Computed values

* Zr2ZnGa9 in P4/mmm: DFT (r2SCAN) ρλ along the worst axis 13.2 ×10⁻¹⁶ Ω m²